vdW-DF-cx predicts that the (100) surface of Nb3N [Pnma, orthorhombic] (film 8.2 angstroms in thickness) has a mean density of states in a window of roughly ±0.2 eV centred on E_F of 0.658 states/eV per atom.
DFT-PBEsol gives the (100) surface of VGeSb [P4/nmm, tetragonal] (film 5.4 angstroms in thickness) a mean density of states in a window of roughly ±0.2 eV centred on E_F of 0.827 states/eV per atom, a spin polarization around the Fermi energy of -0.67 % and a maximum local spin moment of 1.333 μ_B.
DFT-HSE06 gives the (100) surface of Ni7Al [I4/mmm, tetragonal] (film 3.5 angstroms in thickness) (remark: doubtful: the cells may be in different spin or electronic states, so their differences needn't come from the stated change) a mean density of states in a window of roughly ±0.2 eV centred on E_F of 0.288 states/eV per atom, a spin polarization around the Fermi energy of -12.79 % and a maximum local spin moment of 0.937 μ_B.
r2SCAN+SOC predicts that the (110) surface of RuRh2Pd [P4/mmm, tetragonal] (film 3.8 angstroms in thickness) has a mean density of states in a window of roughly ±0.2 eV centred on E_F of 1.959 states/eV per atom.
v2-sregTM predicts that YbCu2Si2 [I4/mmm, tetragonal] has a mean density of states in a window of roughly ±0.2 eV centred on E_F of 0.296 states/eV per atom.
DFT-PBEsol gives the (11-20) surface of Ru5Co3 [P3m1] (5.3 Å film) a mean density of states in a window of roughly ±0.2 eV centred on E_F of 1.496 states/eV per atom, a spin polarization around the Fermi energy of -10.20 % and a maximum local spin moment of 1.795 μ_B.
r2SCAN+rVV10 predicts that the (010) surface of VCr [Cmmm, orthorhombic] (film 8.3 angstroms in thickness) has a mean density of states in a window of roughly ±0.2 eV centred on E_F of 0.899 states/eV per atom.
BEEF-vdW gives Pd4Cu [I4/mmm, tetragonal] a mean density of states in a window of roughly ±0.2 eV centred on E_F of 1.642 states/eV per atom.
optB88-vdW gives PdNi2B [Cmcm, orthorhombic] a mean density of states in a window of roughly ±0.2 eV centred on E_F of 0.617 states/eV per atom.
DFT-PBEsol gives the (010) surface of CrRh5 [Cmmm, orthorhombic] (film 22.4 angstroms in thickness) a mean density of states in a window of roughly ±0.2 eV centred on E_F of 1.073 states/eV per atom, a spin polarization around the Fermi energy of 20.58 % and a maximum local spin moment of 1.269 μ_B.
DFT-PBEsol predicts that MnAlSi [P4/nmm, tetragonal] has a mean density of states in a window of roughly ±0.2 eV centred on E_F of 0.528 states/eV per atom, a spin polarization around the Fermi energy of -56.44 % and a maximum local spin moment of 1.590 μ_B.
DFT-HSE06 predicts that the (110) surface of PtNi2CuAl4 [P4mm, tetragonal] (film 6.2 angstroms in thickness) (remark: doubtful) has a mean density of states in a window of roughly ±0.2 eV centred on E_F of 0.358 states/eV per atom.
DFT-HSE06 gives a (110) surface slab of Nb8Mo (≈14 Å thick, Nb → Ta substitution at the outermost Nb sites) a mean density of states in a window of roughly ±0.2 eV centred on E_F of 1.056 states/eV per atom.
DFT-PBEsol gives a (110) surface slab of Co2ZnSi (approximately 11 Å thick, indexed in the unit cell of the ordered structure) a mean density of states in a window of roughly ±0.2 eV centred on E_F of 0.737 states/eV per atom.
BEEF-vdW gives the (100) surface of Ti2WGe2 [P4/mbm, tetragonal] (film 13.2 angstroms in thickness) a mean density of states in a window of roughly ±0.2 eV centred on E_F of 0.667 states/eV per atom.
DFT-HSE06 predicts that the (001) surface of Ba2Mg2ScBi4 [C2/m, monoclinic] (film 14.4 angstroms in thickness) has a mean density of states in a window of roughly ±0.2 eV centred on E_F of 0.114 states/eV per atom.